Calculated properties

Crystal, Symmetry, Theory, Result
ZrPdPtAl, F-43m, r²SCAN, interband ε2 (3 eV) 6.9; interband ε2 (5 eV) 13
austenitic Ni₂FeGa, -, r²SCAN, interband ε2 (0.5 eV) 27; interband ε2 (0.75 eV) 11; interband ε2 (1 eV) 9.0; interband ε2 (1.25 eV) 5.6; interband ε2 (1.5 eV) 11; interband ε2 (2 eV) 21